| Crystal | Symmetry | Functional | E$_{form}$ [eV/atom] |
|---|---|---|---|
| Cu2 Ir1 Sc4 Zn1 | R$\bar{3}$m | DFT (PBEsol) | -0.51 |